DFT results

Calculations on the (100) surface plane of SrCuPtGe2 (space group I-4m2) (10.7 Å thick layer) with DFT-r2SCAN yield an average nearest-neighbor distance ⟨d_NN⟩ of 2.598 angstrom, a slab thickness between the outermost nuclei of 9.043 angstrom and a shortest nearest-neighbor distance of 2.430 angstrom. Calculations on a (10-11)-oriented film of SrO (≈15 Å thick, O → S substitution at the outermost O sites) with DFT-PBEsol yield an average nearest-neighbor distance ⟨d_NN⟩ of 2.470 angstrom, a distance between the outermost atomic planes of 15.25 angstrom and a d_NN between a substituted site and the rest of the film of 2.672 angstrom.